With RPBE, we obtain for a single adatom of Mo on Ru(0001) with one quarter of its top-layer sites taken by Bi (remark: the same calculation in r2SCAN+rVV10 missed its lab check on metal adatoms; the adatom is metastable, as it's lower once it enters or rearranges the surface; the clean slab's structure differs between functionals; the added element's arrangement is assumed) an adsorption energy from the free atom (negative if bound) of -4.284 eV.
Calculations on a lone Mo adatom on two epitaxial Co monolayers strained to the in-plane lattice of the underlying Cu(100) with r2SCAN+rVV10 (remark: this method missed its lab check on metal adatoms; functionals disagree on its spin; the added element's arrangement is assumed) yield an adsorption energy from the free atom (negative if bound) of -3.118 eV.
With PBEsol, we obtain for a single Mn adatom on W(110) (remark: the same calculation in r2SCAN+rVV10 missed its lab check on metal adatoms) an adsorption energy from the free atom (negative if bound) of -3.974 eV.